DFT results

| compound | system | theory | principal ¹³C hyperfine value (smallest in size) [MHz] | principal ¹³C hyperfine value (middle in size) [MHz] | principal ¹³C hyperfine value (largest in size) [MHz] | core-polarization part of the isotropic ¹³C hyperfine coupling [MHz] |
|---|---|---|---|---|---|---|
| cubic diamond (carbon) | substitutional Tc dopant (TcC), charge 0, spin 1/2, about D2d symmetry, nucleus: C with 4 C at 1.50 to 1.56 Å, 2.59 Å from the atom with the most spin, mean of 8 alike | HSE | 7.02 | 7.34 | 11.4 | -0.59 |
| 4H-silicon carbide | B-C pair (BSi–CSi), 4H polytype, charge 0, spin 1/2, on the quasi-cubic site of Si and the quasi-cubic site of Si, about C1 symmetry, nucleus: C with 4 Si at 1.88 to 1.90 Å, 2.94 Å from the atom with the most spin | HSE | 9.33 | 9.52 | 24.2 | -5.09 |